Computed values

| Compound | System | Theory | Remark | Vertical ionization energy [eV] | Adiabatic ionization energy [eV] | Vertical electron affinity [eV] | Adiabatic electron affinity [eV] | Anion vertical detachment energy [eV] |
|---|---|---|---|---|---|---|---|---|
| gaseous SnPhCl3 | name: trichloro(phenyl)tin | r2SCAN-D4//ωB97X-D3(BJ) | not checked against measurements | 9.62 | 9.37 | 0.47 | 1.99 | 3.25 |
| gaseous LaCl2(OiPr) | name: dichloro(isopropoxo)lanthanum | PBE0-D3(BJ)//ωB97X-D3(BJ) | not checked against measurements | 9.57 | 8.94 | 0.99 | 1.04 | 1.20 |